We ran r2SCAN-D4//ωB97X-D3(BJ) on the gas-phase ion-pair formation e⁻ + SiMe2(OSiMe3) → SiMe2⁺ + OSiMe3⁻ + e⁻ (remark: not checked against measurements) and found that its thermodynamic threshold (T = 0 K) is 9.38 eV.
When the process BeO(g) + e⁻ → Be(g) + O⁺(g) + 2e⁻ is calculated with B2GP-PLYP-D3(BJ)//ωB97X-D3(BJ) (remark: not checked against measurements), the thermodynamic threshold (T = 0 K) is 18.20 eV.
When F⁻ formation from gas-phase CaF by electron attachment with loss of atomic Ca is calculated with r2SCAN-D4//ωB97X-D3(BJ) (remark: not checked against measurements), the thermodynamic threshold (T = 0 K) is 2.61 eV.
We ran CCSD(T)//ωB97X-D3(BJ) on the gas-phase dissociative electron attachment e⁻ + AgCl(N2) → Ag(N2) + Cl⁻ (remark: not checked against measurements; a ligand is only loosely held, with no true bond) and found that its thermodynamic threshold (T = 0 K) is 0.15 eV.
When the gas-phase dissociative electron attachment e⁻ + InH2(OH) → InH2 + OH⁻ is calculated with r2SCAN-D4//ωB97X-D3(BJ) (remark: not checked against measurements), the thermodynamic threshold (T = 0 K) is 2.19 eV.
We ran CCSD(T)//ωB97X-D3(BJ) on the dipolar dissociation (DD) channel e⁻ + SnF3(OH) → F⁻ + [SnF2(OH)]⁺ + e⁻ (gas phase) (remark: not checked against measurements) and found that its thermodynamic threshold (T = 0 K) is 10.75 eV.
We ran B2GP-PLYP-D3(BJ)//ωB97X-D3(BJ) on the capture of a free electron by vapor-phase C2H3Cl with dissociation to CHCl⁻ + CH2 (parent molecule: chloroethylene) (remark: not checked against measurements) and found that its thermodynamic threshold (T = 0 K) is 5.81 eV.
When H⁻ production by DEA to gas-phase CHF2CF2CH2F with CHF2CF2CHF as the neutral fragment (parent molecule: 1,1,2,2,3-pentafluoropropane) is calculated with B2GP-PLYP-D3(BJ)//ωB97X-D3(BJ) (remark: not checked against measurements), the thermodynamic threshold (T = 0 K) is 3.71 eV.
When the gas-phase dissociative ionization e⁻ + MoF5Cl → MoF5 + Cl⁺ + 2 e⁻ is calculated with PBE0-D3(BJ)//ωB97X-D3(BJ) (remark: not checked against measurements), the thermodynamic threshold (T = 0 K) is 15.00 eV.
We ran PBE0-D3(BJ)//ωB97X-D3(BJ) on the gas-phase electron-impact dissociative ionization e + Mo(CF3)Cl5 → MoCl5⁺ + CF3 + 2e (remark: not checked against measurements) and found that its thermodynamic threshold (T = 0 K) is 9.41 eV.
We ran r2SCAN-D4//ωB97X-D3(BJ) on I⁻ production by DEA to gas-phase TeI3 with TeI2 as the neutral fragment (remark: not checked against measurements) and found that its thermodynamic threshold (T = 0 K) is -2.09 eV.
When the gas-phase dissociative ionization e⁻ + dmamp → CH2NMe2 + Me2CO⁺ + 2 e⁻ (parent molecule: 1-dimethylamino-2-methyl-2-propoxyl radical) is calculated with ωB97M-V//ωB97X-D3(BJ) (remark: not checked against measurements), the thermodynamic threshold (T = 0 K) is 9.25 eV.